Calculated properties

[DFT-PBEsol] VGaP (P-62m, no. 189), constrained to the TaGaP lattice: electronic density of states near the Fermi level (within about 0.2 eV) = 0.822 states/eV per atom
[PET-OMAD-S (machine-learned potential)] L12 PtAu3: longitudinal acoustic velocity (polycrystalline average) = 3.355 km/s, transverse sound velocity vt of the polycrystalline aggregate = 1.179 km/s, Debye temperature from elastic constants = 157.2 K